Computed values

| compound | symmetry | case | method | maximum power factor per unit relaxation time (PF/τ) at 300 K [×10¹⁰ W/(m K² s)] | maximum power factor per unit relaxation time (PF/τ) at 600 K [×10¹⁰ W/(m K² s)] | maximum power factor per unit relaxation time (PF/τ) at 900 K [×10¹⁰ W/(m K² s)] |
|---|---|---|---|---|---|---|
| HfSn2F8 | C2/m | holes | r2SCAN+SOC | 7.5 | 19 | 23 |